Computed values

When diffusion of interstitial O in NbN (No. 187) (at the highest saddle for diffusion along [001], O next to 3 N and 6 Nb) is calculated with r2SCAN, the energy ħω of the lower of the two O modes transverse to the diffusion path (frozen lattice) is 88 meV and the higher vibrational energy ħω of O perpendicular to the migration path (host atoms fixed) is 88 meV. We ran r2SCAN on O migration by the interstitial mechanism in MoN (Pnma) (at rest O takes a site of N and pushes that atom out, at the highest saddle for diffusion along [010], O next to 2 Mo and 2 N) and found that its energy ħω of the lower of the two O modes transverse to the diffusion path (frozen lattice) is 51 meV and its higher vibrational energy ħω of O perpendicular to the migration path (host atoms fixed) is 104 meV. When O bound to the V vacancy in V₂N (No. 162) (O next to 5 V and 2 N) is calculated with r2SCAN, the O LVM energy (lowest of 3 modes, fixed host) is 53 meV, the energy quantum of the second-highest of the three localised oxygen vibrations with the host held fixed is 65 meV and the energy of the highest of the three local vibrational modes of O in a frozen host lattice is 76 meV.